DFT results

[r2SCAN] BaSrW2O8 (I-4): energy of formation = -2.87 eV per atom
[LDA] WSn2 (I4/mcm): energy of formation = 0.13 eV per atom
[PBEsol] HgZn3Se4 (P-43m): energy of formation = -0.54 eV per atom
[MACE-MPA-0 (machine-learned potential)] Mg2SnPb3As4 (Pm): energy of formation = -0.19 eV per atom
[LDA] Si2TeS3 (C2): energy of formation = -0.53 eV per atom
[HSE06] Sr2RhAl (R3m) (remark: doubtful: it includes the strain energy of another functional's geometry): energy of formation = -0.51 eV per atom
[HSE06] NaAlSi (P-6m2) (remark: doubtful: it includes the strain energy of another functional's geometry): energy of formation = 0.01 eV per atom
[rVV10] LuAt3 (Cmcm): energy of formation = -1.20 eV per atom